Q: What does DFT (LDA) give for Ti2HfSb [P4/mmm, tetragonal] (with the lattice vectors of Ti2NbSb)?
A: The density of states within about 0.2 eV of the Fermi level is 1.019 states/eV per atom and the mean Fermi velocity is 2.501 10⁵ m/s.

Q: What does MN12-SX give for TiIrCoAl [F-43m, cubic]?
A: The density of states within about 0.2 eV of the Fermi level is 0.190 states/eV per atom, the spin polarisation near the Fermi level is 100 % and the largest spin moment on one atom is 1.594 μB.

Task: estimate the r2SCAN+SOC result for Ti2Ge [I4/mcm, tetragonal].
Answer: density of states within about 0.2 eV of the Fermi level 0.463 states/eV per atom

Task: estimate the DFT-r2SCAN result for Ir3Zn [I4/mmm, tetragonal].
Answer: density of states within about 0.2 eV of the Fermi level 0.522 states/eV per atom, mean Fermi velocity 4.908 10⁵ m/s, Drude plasma energy (mean over directions) 5.176 eV, Drude plasma energy (in the basal plane) 5.645 eV, Drude plasma energy (along c) 4.076 eV and resistivity times mean free path, ρλ (mean over directions) 10.39 10⁻¹⁶ Ω m²

Q: What does r2SCAN+rVV10 give for MnIr2 [Cmmm, orthorhombic] (uniaxially strained by +2.4% along [010])?
A: The density of states within about 0.2 eV of the Fermi level is 0.916 states/eV per atom, the spin polarisation near the Fermi level is 55.11 %, the largest spin moment on one atom is 3.457 μB, the energy relative to the unstrained cell is 7.550 meV/atom and the uniaxial stress, positive in tension is 7.253 GPa.

Q: What does vdW-DF3-opt2 give for HfPt2Se5Te [P3m1] (-0.8% biaxial strain in the (0001) plane)?
A: The density of states within about 0.2 eV of the Fermi level is 0.214 states/eV per atom, the energy relative to the unstrained cell is 1.375 meV/atom and the mean in-plane stress, positive in tension is -1.138 GPa.

Task: estimate the DFT-PBEsol result for Ga5Sn [Cmmm, orthorhombic].
Answer: density of states within about 0.2 eV of the Fermi level 0.427 states/eV per atom

Q: What does DFT-r2SCAN give for Hf2W2N3 [Imm2, orthorhombic]?
A: The density of states within about 0.2 eV of the Fermi level is 0.483 states/eV per atom.

Task: estimate the DFT-HSE06 result for TaMoCo4 [F-43m, cubic] (remark: doubtful: a missing or small moment may come from starting with too little spin, or none).
Answer: density of states within about 0.2 eV of the Fermi level 0.925 states/eV per atom

Task: estimate the DFT (LDA) result for BTe [Fmm2, orthorhombic] (with the lattice vectors of BSe).
Answer: density of states within about 0.2 eV of the Fermi level 0.108 states/eV per atom

Q: What does DFT-PBEsol give for CaNiPN [P4/nmm]?
A: The density of states within about 0.2 eV of the Fermi level is 0.389 states/eV per atom, the shear modulus (Hill average) is 70.39 GPa, the Young's modulus (Hill average) is 179.1 GPa, the elastic constant C11 is 205.4 GPa, the elastic constant C12 is 83.52 GPa and the elastic constant C13 is 82.25 GPa.

Task: estimate the DFT-PBEsol result for MoPt3 [Pmmn, orthorhombic] (-0.8% equibiaxial strain in (100)).
Answer: density of states within about 0.2 eV of the Fermi level 0.694 states/eV per atom, energy relative to the unstrained cell 3.349 meV/atom and mean in-plane stress, positive in tension -4.640 GPa

Task: estimate the MN15-L result for NiSn4 [I4/mmm] (+2.4% biaxial strain in the (001) plane, other dimensions held).
Answer: density of states within about 0.2 eV of the Fermi level 0.509 states/eV per atom

Q: What does DFT (LDA) give for SrHg [Pm-3m]?
A: The density of states within about 0.2 eV of the Fermi level is 0.612 states/eV per atom and the mean Fermi velocity is 6.435 10⁵ m/s.

Q: What does SOGGA give for ScRhCu4 [F-43m, cubic]?
A: The density of states within about 0.2 eV of the Fermi level is 0.689 states/eV per atom.

Task: estimate the PBEsol+SOC result for La2MgCd [P4/mmm].
Answer: density of states within about 0.2 eV of the Fermi level 1.167 states/eV per atom and mean Fermi velocity 2.723 10⁵ m/s

Q: What does MN15-L give for hexagonal close-packed Rh (pressurized to 4 GPa)?
A: The density of states within about 0.2 eV of the Fermi level is 1.611 states/eV per atom.

Q: What does GAM give for MgHfPt4Zn2 [P4/mmm]?
A: The density of states within about 0.2 eV of the Fermi level is 0.411 states/eV per atom.

Q: What does MS-PBEl give for MoTi4C5 [I4/m, tetragonal]?
A: The density of states within about 0.2 eV of the Fermi level is 0.284 states/eV per atom.

Q: What does vdW-DF-C09 give for Sb2B3P4As [R3m, rhombohedral] (with the lattice vectors of Al2B3P4As)?
A: The density of states within about 0.2 eV of the Fermi level is 0.208 states/eV per atom.

Task: estimate the HISS result for IrIn6 [P4/mmm, tetragonal] (+3% biaxial (110) strain at constant perpendicular cell length).
Answer: density of states within about 0.2 eV of the Fermi level 0.414 states/eV per atom, energy relative to the unstrained cell 16.42 meV/atom and mean in-plane stress, positive in tension 3.211 GPa

Q: What does DFT (LDA) give for NiSnP [F-43m, cubic]?
A: The density of states within about 0.2 eV of the Fermi level is 0.630 states/eV per atom and the mean Fermi velocity is 5.291 10⁵ m/s.

Q: What does DFT-r2SCAN give for WNi6Zn [P4/mmm, tetragonal] (+2% equibiaxial strain in (001))?
A: The density of states within about 0.2 eV of the Fermi level is 0.290 states/eV per atom, the energy relative to the unstrained cell is 7.814 meV/atom and the mean in-plane stress, positive in tension is 5.284 GPa.

Task: estimate the vdW-DF-cx result for HfZrCO [R3m, rhombohedral].
Answer: density of states within about 0.2 eV of the Fermi level 0.121 states/eV per atom

Q: What does SG4 give for NbIrGa [P-62m, hexagonal]?
A: The density of states within about 0.2 eV of the Fermi level is 0.377 states/eV per atom.

Q: What does AM05 give for HfAuAg [I4mm]?
A: The density of states within about 0.2 eV of the Fermi level is 0.508 states/eV per atom and the mean Fermi velocity is 2.349 10⁵ m/s.

Q: What does DFT (LDA) give for BaAs3 [C2/m, monoclinic] (+1.6% equibiaxial strain in (001))?
A: The density of states within about 0.2 eV of the Fermi level is 0.116 states/eV per atom.

Task: estimate the DFT (LDA) result for ZnSnBi2 [I-42d] (-1.5% uniaxial strain along [001]).
Answer: density of states within about 0.2 eV of the Fermi level 0.115 states/eV per atom, energy relative to the unstrained cell 0.837 meV/atom and uniaxial stress, positive in tension -0.543 GPa

Q: What does HISS give for TiGe2 [P6222]?
A: The density of states within about 0.2 eV of the Fermi level is 0.333 states/eV per atom.

Task: estimate the DFT-r2SCAN result for Ti2CuZn [I4/mmm].
Answer: density of states within about 0.2 eV of the Fermi level 1.220 states/eV per atom, mean Fermi velocity 3.377 10⁵ m/s, Drude plasma energy (mean over directions) 5.574 eV, Drude plasma energy (in the basal plane) 6.034 eV, Drude plasma energy (along c) 4.518 eV and resistivity times mean free path, ρλ (mean over directions) 6.444 10⁻¹⁶ Ω m²

Task: estimate the HSEsol+SOC result for HfAlSe [P4/nmm, tetragonal] (with the lattice vectors of HfGaSe).
Answer: density of states within about 0.2 eV of the Fermi level 0.249 states/eV per atom

Q: What does DFT-PBEsol give for full-Heusler ZrNi2Sn (with the lattice vectors of NbNi2Sn)?
A: The density of states within about 0.2 eV of the Fermi level is 0.545 states/eV per atom, the mean Fermi velocity is 3.781 10⁵ m/s, the largest spin moment on one atom is 0.000 μB, the Drude plasma energy (mean over directions) is 4.055 eV and the resistivity times mean free path, ρλ (mean over directions) is 13.10 10⁻¹⁶ Ω m².